{"compound": "bridgmanite (MgSiO3)", "space_group": "Pnma", "system": "O vacancy", "method": "the study of a defect in DD-RSH-CAM (with r2SCAN's lattice and size correction)", "anion vacancy's donor level below the conduction-band bottom, by DD-RSH-CAM [eV]": 4.30, "defect's acceptor level by DD-RSH-CAM, above the valence-band top [eV]": 7.88, "defect's deepest level by DD-RSH-CAM, from the nearer band edge [eV]": 4.47}
{"compound": "cubic RbMgCl3", "system": "vacant Cl site (Va_Cl)", "method": "the study of a defect in DD-RSH-CAM (with r2SCAN+rVV10's lattice and size correction)", "anion vacancy's donor level below the conduction-band bottom, by DD-RSH-CAM [eV]": 1.83, "defect's acceptor level by DD-RSH-CAM, above the valence-band top [eV]": 6.11, "defect's deepest level by DD-RSH-CAM, from the nearer band edge [eV]": 1.83}
{"compound": "CaCN2", "space_group": "R-3m", "system": "vacant N site (Va_N)", "method": "the study of a defect in DD-RSH-CAM (with r2SCAN+rVV10's lattice and size correction)", "anion vacancy's donor level below the conduction-band bottom, by DD-RSH-CAM [eV]": 1.45, "defect's acceptor level by DD-RSH-CAM, above the valence-band top [eV]": 5.51, "defect's deepest level by DD-RSH-CAM, from the nearer band edge [eV]": 1.45}
{"compound": "ZnAl2SiN4", "space_group": "Pc", "system": "vacant N site (Va_N)", "method": "the study of a defect in DD-RSH-CAM (with r2SCAN's lattice and size correction)", "anion vacancy's donor level below the conduction-band bottom, by DD-RSH-CAM [eV]": 1.66, "defect's acceptor level by DD-RSH-CAM, above the valence-band top [eV]": 4.65, "defect's deepest level by DD-RSH-CAM, from the nearer band edge [eV]": 1.66}
{"compound": "NaPaO3", "space_group": "Pnma", "system": "vacant O site (Va_O)", "method": "the study of a defect in DD-RSH-CAM (with r2SCAN's lattice and size correction)", "anion vacancy's donor level below the conduction-band bottom, by DD-RSH-CAM [eV]": 1.88, "defect's deepest level by DD-RSH-CAM, from the nearer band edge [eV]": 3.15}
{"compound": "Mg7H12F2", "space_group": "P21/c", "system": "vacant H site (Va_H)", "method": "the study of a defect in DD-RSH-CAM (with r2SCAN's lattice and size correction)", "anion vacancy's donor level below the conduction-band bottom, by DD-RSH-CAM [eV]": 2.65, "defect's acceptor level by DD-RSH-CAM, above the valence-band top [eV]": 4.94, "defect's deepest level by DD-RSH-CAM, from the nearer band edge [eV]": 2.65}